Calculated properties

With r2SCAN, we obtain for alpha-BaCu₂Se₂ a percent change of axes for 1 percent of volume (a) of 0.44, a percent change of axes for 1 percent of volume (b) of 0.30 and a percent change of axes for 1 percent of volume (c) of 0.26.